First-principles data

Calculations on S on C's site next to interstitial F in 4H-SiC (space group P63mc) (4H polytype, charge 0, spin 1/2, on the hexagonal site of C, about Cs symmetry, nucleus: Si with 4 C at 1.88 to 1.92 Å, 5.79 Å from the atom with the most spin) with HSE06 (remark: probably depends on the cell's size; rough, as it's sensitive to the k-mesh; the isotropic part lacks core polarization) yield an isotropic part of the ²⁹Si hyperfine tensor of -23.6 MHz and a ²⁹Si anisotropic HFCC A_aniso (A∥ = A_iso + 2A_aniso) of -0.59 MHz.

Calculations on the Au–Na complex (Au_{Si}–Naᵢ) in silicon-I (charge +1, spin 1/2, about Cs symmetry, nucleus: Si with 3 Si at 2.33 to 2.36 Å and 1 Au at 2.42 Å, with the most spin, mean of 2 alike) with r²SCAN on HSE06 geometries (remark: the ground state is unsure; the isotropic part lacks core polarization) yield an isotropic part of the ²⁹Si hyperfine tensor of -60.6 MHz and a ²⁹Si anisotropic HFCC A_aniso (A∥ = A_iso + 2A_aniso) of -21.3 MHz.